Compound & Space group & Method & Remark & Intrinsic resistivity at 300 K [uOhm cm] \\
\hline
AlLuSi₂ & P3̄m1 & PBEsol & - & 22.8 \\
MoTa₂Ti & F4̄3m & PBEsol & - & 22.0 \\
TaW & Cmmm & r²SCAN & - & 7.6 \\
TaW₃ & Ama2 & PBEsol & - & 30.5 \\
Ni₂Mo & Cmcm & r²SCAN & - & 16.8 \\
CuLa₂Sr & P4mm & PBEsol & - & 84.5 \\
ZnMgSrSi₂ & I4̄m2 & PBEsol & - & 38.8 \\
MoHfTa₂P₄ & Pmm2 & PBEsol & doubtful & 36.9 \\